Calculated properties

We ran HISS on an O dangling bond (backed by two Al) with F in place of the O near the interface of amorphous Al2O3 on monolayer WSe2 (1.5 Å into the amorphous Al2O3 from interface 1) (remark: one site in one model; not checked against measurements) and found that its passivation reaction energy (negative if exothermic) exchanging atoms with F2 molecules and O2 molecules (Fermi level at mid-gap of monolayer WSe2) is -2.43 eV.